Calculations on polar orthorhombic (Pca21) Hf0.5Zr0.5O2 with Ga on 12.5% of the cation sites and Nb on 12.5% of the cation sites (zero stress, single Hf12Zr12Ga4Nb4O64 SQS, single domain, axis 1 ∥ long axis, axis 3 ∥ P (fluorite reference)) with LDA (remark: not checked against measurements) yield an e31 of -2.50 C m⁻², an e32 of -2.04 C m⁻², an e15 of -0.38 C m⁻² and an e24 of 0.98 C m⁻².